DFT results

Formula & Space group & System & Functional & Remark & Calculated band gap narrowing [eV] & Valence band edge relative to the perfect crystal's [eV] & Conduction band edge relative to the perfect crystal's [eV] \\
\hline
GaSb & F-43m & coherent twin boundary with (111) as the twin plane, rotation-type twin, boundary-to-boundary separation 36 Å & r²SCAN & not checked against measurements; a shift away from the gap comes only from the repetition & 0.003 & 0.013 & 0.011 \\